Computed values

- wolframite-type NiMoO4, -2% biaxial strain parallel to (001): DFT (PBEsol) (remark: not the ground state) magnetic moment 0.3 μ_B/atom